Calculated properties

the study of a defect (r²SCAN+rVV10, against HSE06's band edges) predicts that K(Ba) in LaBaH2OF (P4/nmm) has an impurity formation energy for a Fermi level at the center of the band gap of 1.63 eV.
r²SCAN+U+rVV10 predicts that TiO(SeO4) (P4/n) has a cell volume per atom of 11.7 Å³ per atom.
In the lab, Cu2O (Cu2O type, Pn-3m) shows a shear modulus of 10.35 GPa (Hill average from single-crystal elastic constants, ultrasonic pulse). In the lab, Cu2O (cuprite, Pn-3m) shows a Young's modulus of 30.12 GPa. r²SCAN+U gives Cu2O (Aem2) an elastic shear modulus of 7 GPa and an E-modulus of 21 GPa.
r²SCAN gives Nb8LiO11 (P-3m1) a formation energy per atom of -2.17 eV per atom.
r²SCAN predicts that Si7N8 (Imm2) has a cell volume per atom of 11.8 Å³ per atom.
r²SCAN predicts that Sc2Se3 (Fddd) has an elastic shear modulus of 35 GPa and an E-modulus of 87 GPa.
r²SCAN+D4 gives BO (R-3m) a density ρ of 1.76 g/cc and an E_hull (compound itself excluded from the hull) of 299 meV atom⁻¹.
r²SCAN predicts that ordered In1.5Ga0.5O3 (R-3) has a bulk modulus of 177 GPa.
HSE06 predicts that BiGa12As11 (P3m1) has a computed bandgap of 0.85 eV.
r²SCAN predicts that Al3CuTeS4 (C2) has a net spin moment of 0.00 μB per atom.
revTPSS predicts that AlAu2Sc (P63/mmc) has a density ρ of 10.71 g/cc and a total density of states (TDOS) at EF of 0.52 per eV per atom.
r²SCAN+U gives Ir4Cu4CaBa7O24 (P2) an elastic shear modulus of 54 GPa and an E-modulus of 141 GPa.
r²SCAN gives Bi4NiFe2Mn2 (C2/m) a max. atomic moment of 3.74 μ_B, a magnetic polarization J of 0.81 T, an absolute value of the spin polarization at EF of 13 % and a ferromagnetic stabilization energy relative to the lowest competing magnetic order of 14 meV per magnetic atom.
HSE06 gives TiBiSbO6 (P312) a computed lowest direct bandgap of 3.09 eV.
r²SCAN gives NiWTi2 (Fm-3m) a cell volume per atom of 14.5 Å³ per atom.
r²SCAN+U, scaled to measurement gives CaCs2Cl4 (I4/mmm) an Eem(Mn²⁺) from r²SCAN+U of 2.11 eV.